DFT results

gallium(III) nitride, Cd replacing Ga neighboring Fe replacing Ga, lowest-energy configuration for each charge state / DD-r2SCAN (remark: not checked against measurements) / lowest eigenvalue of the elastic dipole tensor in charge state 0 (positive for lattice expansion): 7.3 eV / P2 (q = 0), elastic dipole tensor eigenvalue with P1 ≤ P2 ≤ P3 (positive for expansion): 12.8 eV / largest principal value of the elastic dipole tensor in charge state 0 (positive for lattice expansion): 13.0 eV
elemental silicon, substitutional Zn dopant neighboring the Cr interstitial, lowest-energy configuration for each charge state / DD-r2SCAN / minimum eigenvalue of the elastic dipole tensor P(q = -1), electron chemical potential at the VBM (positive for a defect that expands the host): 4.6 eV / middle eigenvalue of the elastic dipole tensor, charge state -1, EF at the valence band maximum (positive for lattice expansion): 4.6 eV / largest principal value of the elastic dipole tensor in charge state -1 with the Fermi level at the VBM (positive for lattice expansion): 6.1 eV